Calculated properties

hybrid DFT (HSE06) gives the C–F complex (C_i–F_i) in diamond cubic silicon (ground-state configuration in each charge state) a transition level above the valence band top at a hydrostatic volume change of -1.5% (0/-1) of 0.700 eV, a transition level above the valence band top at a hydrostatic volume change of +1.5% (0/-1) of 0.734 eV, a transition level above the valence band top at -2% biaxial strain in the (001) plane in the most favourable orientation (0/-1) of 0.538 eV, a transition level above the valence band top at +2% biaxial strain in the (001) plane in the most favourable orientation (0/-1) of 0.545 eV, a transition level above the valence band top at -1% strain under uniaxial stress along [110] in the most favourable orientation (0/-1) of 0.629 eV and a transition level above the valence band top at +1% strain under uniaxial stress along [110] in the most favourable orientation (0/-1) of 0.677 eV.

hybrid DFT (HSE06) predicts that Ta on the Si site in zinc-blende GeSi (space group F-43m) (ordered phase of the alloy, minimum-energy defect configuration at each q) (remark: not checked against measurements) has a transition level above the valence band top at a hydrostatic volume change of -1.5% (+1/0) of 0.212 eV, a transition level above the valence band top at -2% biaxial strain in the (001) plane in the most favourable orientation (+1/0) of 0.315 eV, a transition level above the valence band top at -1% strain under uniaxial stress along [110] in the most favourable orientation (+1/0) of 0.138 eV and a transition level above the valence band top at +1% strain under uniaxial stress along [110] in the most favourable orientation (+1/0) of 0.074 eV.

hybrid DFT (HSE06) gives the Sn–vacancy complex (Sn_In–V_Ga) in IGZO (space group P2/m) (ordered cations, ground-state configuration in each charge state) (remark: the supercell may bias an open shell's anisotropy; its two charges lie on unlike sites or axes; not checked against measurements) a transition level above the valence band top at a hydrostatic volume change of -1.5% (-1/-2) of 1.339 eV, a transition level above the valence band top at a hydrostatic volume change of +1.5% (-1/-2) of 1.360 eV, a transition level above the valence band top at -2% biaxial strain in the (001) plane (-1/-2) of 1.487 eV, a transition level above the valence band top at +2% biaxial strain in the (001) plane (-1/-2) of 1.197 eV, a transition level above the valence band top at -1% strain under uniaxial stress along [100] (-1/-2) of 1.357 eV and a transition level above the valence band top at +1% strain under uniaxial stress along [100] (-1/-2) of 1.341 eV.

hybrid DFT (HSE06) predicts that Ru on the Al site in 2H-aluminum nitride (ground-state configuration in each charge state) (remark: the spin is unsure; not checked against measurements) has a transition level above the valence band top at a hydrostatic volume change of -1.5% (0/-1) of 3.521 eV, a transition level above the valence band top at a hydrostatic volume change of +1.5% (0/-1) of 3.439 eV, a transition level above the valence band top at -2% biaxial strain in the (001) plane (0/-1) of 3.770 eV, a transition level above the valence band top at +2% biaxial strain in the (001) plane (0/-1) of 3.139 eV, a transition level above the valence band top at -1% strain under uniaxial stress along [100] in the most favourable orientation (0/-1) of 3.577 eV and a transition level above the valence band top at +1% strain under uniaxial stress along [100] in the most favourable orientation (0/-1) of 3.454 eV.

hybrid DFT (HSE06) gives Co on the Si site in 3C-silicon carbide (ground-state configuration in each charge state) (remark: the spin is unsure; not checked against measurements) a transition level above the valence band top at a hydrostatic volume change of -1.5% (0/-1) of 1.367 eV, a transition level above the valence band top at a hydrostatic volume change of +1.5% (0/-1) of 1.255 eV, a transition level above the valence band top at -2% biaxial strain in the (001) plane in the most favourable orientation (0/-1) of 1.460 eV, a transition level above the valence band top at +2% biaxial strain in the (001) plane in the most favourable orientation (0/-1) of 1.112 eV and a transition level above the valence band top at -1% strain under uniaxial stress along [110] in the most favourable orientation (0/-1) of 1.301 eV.

hybrid DFT (HSE06) gives Mg on Zr's site next to interstitial H in monoclinic ZrO2 (space group P21/c) (in its lowest form at each charge) (remark: the pair may not be bound; not checked against measurements) a transition level above the valence band top at a hydrostatic volume change of -1.5% (-1/-3) of 4.662 eV, a transition level above the valence band top at a hydrostatic volume change of +1.5% (-1/-3) of 4.577 eV, a transition level above the valence band top at +2% biaxial strain in the (001) plane (-1/-3) of 4.479 eV, a transition level above the valence band top at -1% strain under uniaxial stress along [100] (-1/-3) of 4.663 eV and a transition level above the valence band top at +1% strain under uniaxial stress along [100] (-1/-3) of 4.558 eV.

hybrid DFT (HSE06) gives a vacancy of In in zinc-blende InP (space group F-43m) (in its lowest form at each charge) a transition level above the valence band top at a hydrostatic volume change of -1.5% (-2/-3) of 0.899 eV, a transition level above the valence band top at a hydrostatic volume change of +1.5% (-2/-3) of 0.953 eV, a transition level above the valence band top at -2% biaxial strain in the (001) plane in the most favourable orientation (-2/-3) of 0.834 eV, a transition level above the valence band top at +2% biaxial strain in the (001) plane in the most favourable orientation (-2/-3) of 0.838 eV, a transition level above the valence band top at -1% strain under uniaxial stress along [110] in the most favourable orientation (-2/-3) of 0.882 eV and a transition level above the valence band top at +1% strain under uniaxial stress along [110] in the most favourable orientation (-2/-3) of 0.914 eV.

hybrid DFT (HSE06) predicts that Si on the Y site in cubic yttrium oxide (space group Ia-3) (ground-state configuration in each charge state) (remark: not checked against measurements) has a transition level above the valence band top at a hydrostatic volume change of -1.5% (+1/-1) of 4.772 eV, a transition level above the valence band top at a hydrostatic volume change of +1.5% (+1/-1) of 4.612 eV, a transition level above the valence band top at -2% biaxial strain in the (001) plane in the most favourable orientation (+1/-1) of 4.783 eV, a transition level above the valence band top at +2% biaxial strain in the (001) plane in the most favourable orientation (+1/-1) of 4.560 eV, a transition level above the valence band top at -1% strain under uniaxial stress along [110] in the most favourable orientation (+1/-1) of 4.672 eV and a transition level above the valence band top at +1% strain under uniaxial stress along [110] in the most favourable orientation (+1/-1) of 4.647 eV.